{"compound": "amorphous In-Ga-Zn oxide (In:Ga:Zn = 1:2:1)", "system": "O atom (bonded to 1 In, 1 Ga and 2 Zn at 1.86 to 2.15 Å), defect-free, quenched sample 5", "method": "r²SCAN", "remark": "such values missed their lab check; a learned potential made the glass", "quadrupole coupling C_Q of ¹⁷O [MHz]": -2.89, "field-gradient asymmetry η": 0.65}
{"compound": "a-InZnO (In:Zn = 1:5)", "system": "O atom (bonded to 1 In and 3 Zn; 1.69 Å from the defect) at interstitial H (charge +1; as a hydroxyl; nearest metals Zn at 2.4 Å, Zn at 2.4 Å, Zn at 2.5 Å, Zn at 2.6 Å and Zn at 2.7 Å)", "method": "HSE06 on r²SCAN geometries", "remark": "such values missed their lab check; a learned potential made the glass; includes a lasting rearrangement of the glass", "quadrupole coupling C_Q of ¹⁷O [MHz]": 0.77}
{"compound": "a-GaZnO (Ga:Zn = 1:2)", "system": "O atom (neighbours Zn at 1.85 Å (which has 3 O), Ga at 1.87 Å (4 O), Ga at 1.91 Å (4 O); 1.99 Å from the defect) at an O vacancy (charge +2; the missing O was bonded to 1 Ga and 2 Zn; nearest metals Zn at 1.8 Å, Ga at 1.9 Å, Zn at 2.2 Å, Ga at 3.1 Å and Zn at 3.4 Å), spectral broadening 1 eV, measured ZnO peak used as the energy calibration standard", "method": "r²SCAN with half a core hole", "remark": "such values missed their lab check; a learned potential made the glass; includes a lasting rearrangement of the glass", "onset of the O K-edge absorption (where the cross-section reaches 0.25 Mb) [eV]": 532.23, "centroid of the O K-edge absorption (over 528 to 548 eV) [eV]": 539.22, "peak energy of the O K-edge absorption (1st of 2 peaks) [eV]": 533.7, "peak energy of the O K-edge absorption (2nd of 2 peaks) [eV]": 537.5}
{"compound": "monoclinic ZrO2", "space_group": "P21/c", "system": "Hf on Zr's site next to Ti on Zr's site, charge -1, spin 1/2, about C1 symmetry, nucleus: Ti with 7 O at 2.03 to 2.34 Å, part of the defect and with the most spin", "method": "r²SCAN on HSE06 geometries", "remark": "not checked against measurements", "quadrupole coupling eQVzz/h of ⁴⁷Ti [MHz]": 58.9}
{"compound": "theta-Al2O3", "system": "H interstitial defect paired with a substitutional Mg impurity at the Al site, defect charge -1, S = 1/2, Al position (6 × O, d_avg = 1.93 Å), ~C1 point symmetry", "method": "PBEsol on HSE06 geometries", "remark": "this charge is never the stable one", "net spin on all the Al atoms [electrons]": 0.11, "net spin on all the H atoms [electrons]": 0.46, "net spin on all the Mg atoms [electrons]": 0.00, "net spin on all the O atoms [electrons]": 0.42}
{"compound": "Sc at the coincidence interface of Cu(111) with bcc Ta(110)", "system": "substituting on the most compressed Cu site, one solute atom per 0.78 nm², matched at 14:10 surface cells, rotated by 10.2°, Ta strained by 3.1% and -2.7%", "method": "r²SCAN", "remark": "not checked against measurements; an idealized interface, with no sites tried inside the Ta", "segregation energy from a substitutional site in bulk Cu (negative if bound) [eV]": 0.11}
{"compound": "reaction TiCpCl3* → TiCl3* + (Cp)* on Al-terminated Al3Ti(110) precovered with 2.9 CH3CH(CH2)CH3 per nm²", "system": "slab area 1.4 × 10⁻¹⁴ cm² per cell", "method": "harmonic transition-state theory on optB88-vdW//rev-vdW-DF2", "remark": "the same calculation in rev-vdW-DF2 missed its lab check on clean surfaces' barriers; the program warned about an electronic state; the barrier may be too high, as the path starts above the reactants' lowest state; the layer rearranges into a higher form than its reference, and a lower one may exist; the search may have missed a lower arrangement of the layer; may be too fast, as any rise to the separated fragments isn't counted", "log10 of the forward rate constant in s⁻¹ (200 °C)": -6.7, "log10 of the forward rate constant in s⁻¹ (300 °C)": -3.4, "log10 of the forward rate constant in s⁻¹ (400 °C)": -1.1}
{"compound": "reaction SiHCl3* → SiHCl2* + Cl* on Si-terminated MnP-type RhSi(011) (axes b < a < c) precovered with 3.8 PF3 per nm²", "system": "slab area 1.58 × 10⁻¹⁴ cm² per cell", "method": "harmonic transition-state theory on RPBE//rev-vdW-DF2", "remark": "may be too fast, as any rise to the separated fragments isn't counted", "log10 of the reaction probability per collision from the gas (300 °C, if the layer doesn't block it)": -26.4}
{"compound": "a-InGaZnO (In:Ga:Zn = 3:2:1)", "system": "14 O atoms (those within 4 Å of the defect) at an O vacancy (charge 0; the missing O was bonded to 1 In, 1 Ga and 1 Zn; nearest metals Zn at 2.1 Å, In at 2.3 Å, Ga at 2.5 Å, Ga at 2.6 Å and Zn at 3.2 Å)", "method": "r²SCAN", "remark": "not checked against measurements; a learned potential made the glass", "mean initial-state O 1s binding-energy shift (relative to the same atoms without the defect) [eV]": 0.03}
{"compound": "As vacancy with added F near the Al2O3/Ga-terminated GaAs(001) interface", "system": "1.7 Å into GaAs from interface 1 (cation-terminated top (001) face of GaAs, in contact with Al2O3)", "method": "TASK", "remark": "one site in one model; shallow levels aren't counted; includes a wider rearrangement of the stack; its depth differs with its charge", "stable charge with the Fermi level at the VBM of GaAs [e]": 2, "stable charge with the Fermi level at the CBM of GaAs [e]": -2}
{"compound": "low-cristobalite SiO2(101) with 4.9 single silanol groups per square nanometre", "system": "reaction O-Ni(dmap)* + H2O → O-Ni(OH)* + Hdmap (co-reactant's ligand exchange; following O-H* + Ni(dmap)2 → O-Ni(dmap)* + Hdmap; the grafted Ni is bonded to one O of the surface; dmap = 1-dimethylamino-2-propoxo), slab model with a 1.63 nm² lateral cell", "method": "r²SCAN+rVV10", "remark": "this method missed its lab check on barriers; a higher saddle may lie on the way; the reference surface isn't in its lowest form; the reference surface relaxed to a lower form", "activation barrier (from the adsorbed state) [eV]": 0.54, "transition-state energy (relative to the separated reactants) [eV]": -0.31, "reverse barrier (from the adsorbed products) [eV]": 0.03, "overall barrier (largest rise from any state to a later one, desorption included) [eV]": 2.09}
{"compound": "Si2N2O", "system": "N recoil, sinoite-type, a > b > c, coordinated by 3 Si, 200-atom cell, T = 0 K, initial velocity along [0.71 -0.33 1], 32° from a bond vector toward a neighbor, aimed to miss the Si atom 1.4 Å ahead by 0.9 Å, one run at a recoil energy of 29.7 eV", "method": "PBEsol on r²SCAN geometries", "remark": "not checked against measurements", "potential energy over the perfect crystal's (at the trajectory's highest frame) [eV]": 20.23}
{"compound": "Si dangling bond (backed by three Si) with added OH near the HfSiO4/Si(001) interface", "system": "depth 0.6 Å in the Si, lower (001) face against HfSiO4, interface 2", "method": "r²SCAN", "remark": "one site in one model; its depth differs with its charge; this method missed its lab check", "O-H bond length (charge state 0) [Å]": 0.974, "harmonic O-H stretch wavenumber (charge state 0) [cm-1]": 3533, "anharmonic O-H stretch wavenumber (charge state 0) [cm-1]": 3273, "harmonic O-D stretch wavenumber (charge state 0) [cm-1]": 2572, "anharmonic O-D stretch wavenumber (charge state 0) [cm-1]": 2435}
{"compound": "gas-phase ion-pair formation e⁻ + BMe2(hfac) → BMe(hfac)⁺ + CH3⁻ + e⁻", "system": "hfac: hexafluoroacetylacetonato", "method": "B2GP-PLYP-D3(BJ)//ωB97X-D3(BJ)", "remark": "not checked against measurements", "thermochemical threshold energy at 0 K [eV]": 9.25}
{"compound": "HF* decomposition into F* and H* on the Si-terminated (112) surface of the tetragonal polymorph of WSi2 precovered with 16.9 F atoms per nm²", "system": "slab area 1.24 × 10⁻¹⁴ cm² per cell", "method": "harmonic transition-state theory on RPBE//rev-vdW-DF2", "remark": "the surface itself rearranges; the layer has a lower arrangement that the search missed; may include a further rebuilding of the surface", "log10 of the forward rate constant in s⁻¹ (200 °C)": -3.2, "log10 of the forward rate constant in s⁻¹ (300 °C)": -0.7, "log10 of the forward rate constant in s⁻¹ (400 °C)": 1.0}
{"compound": "7-layer stack of H-MoTe2 in AbA BcB CaC AbA BcB CaC AbA stacking", "system": "stacking listed bottom to top, anions in uppercase", "method": "rev-vdW-DF2", "remark": "not checked against measurements; sensitive to the choice of valence shells", "interlayer binding energy (per interface) [meV/Å²]": 22.88}
{"compound": "tetragonal BaTiO3", "space_group": "P4mm", "system": "substitutional Ir impurity at the Ba site", "method": "HSE06", "remark": "the perfect host is probably unstable at 0 K; spin-orbit coupling matters here, and is left out; less sure for a partly filled d or f shell; the host's gap is unsure", "transition level above valence band (+4/+3) [eV]": 0.71, "transition level below conduction band (+4/+3) [eV]": 2.63, "transition level above valence band (+1/0) [eV]": 2.10, "transition level below conduction band (+1/0) [eV]": 1.25, "transition level above valence band (0/-1) [eV]": 2.52, "transition level below conduction band (0/-1) [eV]": 0.83}
{"compound": "the reaction Al(iPr-amd)(C2H5)2* → Al(iPr-amd)(C2H5)* + C2H5* on Al/Cu-terminated η2-CuAl(001) (axes b < c < a)", "system": "iPr-amd: N,N'-diisopropylacetamidinate", "method": "harmonic transition-state theory on optB88-vdW//rev-vdW-DF2", "remark": "the same calculation in rev-vdW-DF2 missed its lab check on barriers; the barrier may be too low, as DFT didn't follow the whole path", "log10 of the forward rate constant in s⁻¹ (200 °C)": 10.8, "log10 of the forward rate constant in s⁻¹ (300 °C)": 11.4, "log10 of the forward rate constant in s⁻¹ (400 °C)": 11.7, "log10 of the backward rate constant in s⁻¹ (300 °C, per site at unit coverages)": 0.4, "log10 of the reaction probability per collision from the gas (300 °C)": 0.0}
{"compound": "bare hexagonal La2O3(0001)", "system": "C atom (bonded to H and 2 C; one of 3 alike) of intact adsorbed pyridine, coverage 0.83 per nm²", "method": "r²SCAN ΔSCF on r²SCAN+rVV10 geometries", "remark": "its lab check passed, but had no case like this; a little less sure, as it converged slowly", "core-level C 1s binding energy (from the vacuum level of the adsorbate-free surface, calibrated to one measured line) [eV]": 290.32}
{"compound": "an extra Sn atom in silicon-rich hydrogenated amorphous silicon nitride (SiN:H) with 13% H", "system": "mean over cells' lowest sites", "method": "r²SCAN+rVV10 on r²SCAN geometries", "remark": "not checked against measurements; the glass is a bond-switching model", "transition level above valence band (+2/0) [eV]": 0.48}
{"compound": "(0001) face of ruthenium with 25% of its hcp hollows filled by oxygen in a 2×2 superstructure", "system": "C atom (bonded to 3 H and N; one of 4 alike) of intact adsorbed Mo(NtBu)2(NMe2)2, 0.57 nm⁻² coverage", "method": "r²SCAN+rVV10", "shortest bond length C-H [Å]": 1.08, "longest bond length C-H [Å]": 1.10, "bond length C-N [Å]": 1.47, "height above the adsorbate-free surface's top heavy atom [Å]": 1.8}
{"compound": "zinc-blende BAs", "system": "substitutional Sb impurity at the B site, lowest-energy configuration for each charge state", "method": "DD-r²SCAN", "remark": "not checked against measurements", "lowest principal value of the elastic dipole (positive if it expands the crystal) (charge 0) [eV]": 19.5, "middle principal value of the elastic dipole (positive if it expands the crystal) (charge 0) [eV]": 19.5, "highest principal value of the elastic dipole (positive if it expands the crystal) (charge 0) [eV]": 29.1}
{"compound": "Si(100)-(2×1), with one H on each dimer atom", "system": "reaction Si-H* + Zr(MeCp)2Me(OMe) → Si-Zr(MeCp)2(OMe)* + CH4 (ligand exchange on a hydrogen-ended surface), 1.18 nm² cell", "method": "transition-state theory on HSE06-D3(BJ)//r²SCAN+rVV10", "remark": "not checked against measurements; crowded by its periodic images", "log10 of the rate constant of crossing the barrier in s⁻¹ (from the adsorbed state, 100 °C)": -3.6, "log10 of the rate constant of crossing the barrier in s⁻¹ (from the adsorbed state, 200 °C)": -0.2, "log10 of the rate constant of crossing the barrier in s⁻¹ (from the adsorbed state, 300 °C)": 2.1, "log10 of the rate constant of crossing the barrier in s⁻¹ (from the adsorbed state, 400 °C)": 3.7}
{"compound": "freestanding Hf0.5Zr0.5O2 membrane with (101) faces and 8 cation layers, derived from the tetragonal P42/nmc polymorph", "system": "planes indexed in a 3.6 × 3.6 × 5.2 Å lattice, alternating hafnium and zirconium planes, 2 F replacing oxygen at each of 4 site(s) per 45 Å² per face", "method": "PBEsol on r²SCAN+rVV10 geometries", "remark": "not checked against measurements; it may have no barrier to the lower form; only metastable", "surface energy (mean of both faces, relative to the crystal and free HF and H2O at 0 K) [J/m²]": -0.84, "energy relative to the bulk monoclinic (P21/c) phase and free HF and H2O at 0 K [meV per cation]": -40.4, "energy change from the bare film (per O replaced by 2 F, taking up HF and giving off H2O, negative if favorable) [eV]": -1.444, "magnitude of the difference between its faces' vacuum levels [eV]": 0.10}